DFT results

[r2SCAN meta-GGA] RbTaWO6 [Ima2]: density ρ = 6.45 g cm⁻³, atomisation energy per atom = 6.45 eV/atom